the gas-phase insertion RuCl2(CO)3 + SiCl2 → Ru(SiCl3)Cl(CO)3
functional: ωB97X-D3(BJ) (ωB97X-V for some structures)
transition-state entropy at 298 K and 1 bar (relative to the separated reactants, singlet path, step 2 of 2): -183.4 J/(mol K)
zero-point contribution to the transition-state enthalpy (relative to the separated reactants, singlet path, step 2 of 2): 2.7 kJ/mol

a free-standing (0001) film of 7 cation layers cut from wurtzite (P63mc) AlN, 2×2 cell, with 3 × (OH⁻ added on the positive face and H⁺ added on the negative face), doped with 1 La for Al per 33 Å² cell, dopants in the outermost cation layer at the polarization's positive face
functional: r²SCAN+rVV10
remark: not checked against measurements; includes a lasting rearrangement of the host
mean change on doping in the bond vectors of cation layer 1 (counted from the polarization's positive face): 0.89 Å
mean change on doping in the bond vectors of cation layer 2 (counted from the polarization's positive face): 0.06 Å
mean change on doping in the bond vectors of cation layer 3 (counted from the polarization's positive face): 0.02 Å
mean change on doping in the bond vectors of cation layer 4 (counted from the polarization's positive face): 0.00 Å
mean change on doping in the bond vectors of cation layer 5 (counted from the polarization's positive face): 0.00 Å
mean change on doping in the bond vectors of cation layer 6 (counted from the polarization's positive face): 0.00 Å

indium gallium oxide (amorphous, 1 In per 5 Ga), O atom (bonded to 1 In and 2 Ga; 3.24 Å from the defect) at an O vacancy holding two H (charge 0; as two H on metals; the missing O was bonded to 3 Ga; nearest metals Ga at 1.9 Å, Ga at 1.9 Å, Ga at 2.1 Å, Ga at 3.1 Å and Ga at 3.6 Å)
functional: r²SCAN
remark: not checked against measurements; a learned potential made the glass; with the core hole its sign may differ
initial-state O 1s binding-energy shift (relative to its element's mean in the defect-free film): -0.28 eV
initial-state O 1s binding-energy shift (relative to the same atom without the defect): 0.07 eV

the reaction COOH* → CO2* + H* on Si/Ti-terminated Ti5Si3(0001)
functional: optB88-vdW//rev-vdW-DF2
remark: the same calculation in rev-vdW-DF2 missed its lab check; the program warned about an electronic state
activation barrier from the adsorbed reactant: 0.79 eV

wurtzite Al0.75Sc0.25N with substitutional Ca (2.08% of cations) and substitutional O (2.08% of anions), fully relaxed, one Al35Sc12CaN47O SQS, uniform switching through the layered hexagonal (P6_3/mmc) structure
functional: r²SCAN+rVV10
remark: this method missed its lab check; real films switch at far lower fields
intrinsic coercive field from the path's steepest slope (forward): 17.6 MV/cm
intrinsic coercive field from the path's steepest slope (backward): 17.1 MV/cm

amorphous In-Ga oxide (In:Ga = 2:1), O atom (bonded to 3 In and 1 Ga; 2.87 Å from the defect) at an O vacancy holding two H (charge 0; as two H on metals; the missing O was bonded to 2 In and 2 Ga; nearest metals In at 1.9 Å, Ga at 2.1 Å, In at 2.1 Å, Ga at 2.9 Å and Ga at 3.4 Å)
functional: r²SCAN
remark: not checked against measurements; a learned potential made the glass; includes a lasting rearrangement of the glass; with the core hole its sign may differ
initial-state O 1s binding-energy shift (relative to its element's mean in the defect-free film): -0.07 eV
initial-state O 1s binding-energy shift (relative to the same atom without the defect): -0.22 eV

gallium zinc oxide (amorphous, 1 Ga per 1 Zn), Zn atom (bonded to 4 O; 3.27 Å from the defect) at interstitial H (charge -1; as H on metal; nearest metals Zn at 1.6 Å, Zn at 1.8 Å, Ga at 2.9 Å, Zn at 3.2 Å and Zn at 3.3 Å)
functional: r²SCAN
remark: not checked against measurements; a learned potential made the glass; usually not the lowest form at this charge; without the cell's charged background, about 0.2 eV higher per unit of positive charge; with the core hole its sign may differ
initial-state Zn 1s binding-energy shift (relative to its element's mean in the defect-free film): 0.13 eV
initial-state Zn 1s binding-energy shift (relative to the same atom without the defect): -0.09 eV

single Ge atom adsorbed on Rh(110)
functional: transition-state theory on r²SCAN+rVV10 with PBEsol's prefactor
remark: this method missed its lab check on barriers; the slab's magnetism may be an artefact; the prefactor is assumed, and may be tenfold off
rate per path of exchange with a surface atom (25 °C): 0.51 s⁻¹
rate per path of exchange with a surface atom (100 °C): 170 s⁻¹
rate per path of exchange with a surface atom (250 °C): 130000 s⁻¹
rate per path of exchange with a surface atom (400 °C): 5.1e+06 s⁻¹

intermediate in the gas-phase exchange of ligands between RuCl2(CO)3 and Al(CH3)3 to give Ru(CH3)Cl(CO)3 and Al(CH3)2Cl, spin multiplicity 1, containing both the breaking and the forming bonds
functional: ωB97X-D3(BJ)
entropy at 298 K and 1 bar relative to the separated reactants: -197.0 J/(mol K)
total Hirshfeld charge on the first reactant's atoms: 0.06 e

an extra Ni atom in amorphous TiSi2O6, charge +2, mean over cells
functional: PBEsol on r²SCAN geometries
remark: not checked against measurements; a learned potential made the glass
barrier to migrate 10 Å from its lowest site: 1.49 eV

a-In–Ga–Zn–O with cation ratio In:Ga:Zn = 1:4:1, O atom (neighbours Ga at 1.82 Å (which has 3 O), Ga at 1.84 Å (4 O); 2.78 Å from the defect) at an O vacancy (charge 0; the missing O was bonded to 1 In and 2 Ga; nearest metals Ga at 1.6 Å, Ga at 1.7 Å, In at 2.0 Å, Ga at 3.0 Å and Ga at 3.3 Å), 1 eV broadening applied, energy calibrant: measured ZnO peak
functional: r²SCAN with half a core hole
remark: such values missed their lab check; a learned potential made the glass
onset of the O K-edge absorption (where the cross-section reaches 0.25 Mb): 531.16 eV
centroid of the O K-edge absorption (over 528 to 548 eV): 538.63 eV
peak energy of the O K-edge absorption (1st of 4 peaks): 532.2 eV
peak energy of the O K-edge absorption (2nd of 4 peaks): 537.4 eV
peak energy of the O K-edge absorption (3rd of 4 peaks): 541.1 eV
peak energy of the O K-edge absorption (4th of 4 peaks): 545.3 eV

diamond cubic Si (space group No. 227), K on a lattice site, neutral, off-center K, 1 unpaired electron, defect concentration 1×10²⁰ cm⁻³
functional: HSE06 (partly with r²SCAN force constants) + T-matrix and Boltzmann transport
remark: the same calculation in r2SCAN missed its lab check; leaves out scattering by the defect's spin or reorientation; from a small supercell, whose images affect the defect strongly; rough, as an atom is too loosely held to be harmonic
lattice thermal conductivity at 300 K (with only the defect's mass change): 162 W/(m K)
lattice thermal conductivity at 300 K (with only the defect's force-constant change): 57.0 W/(m K)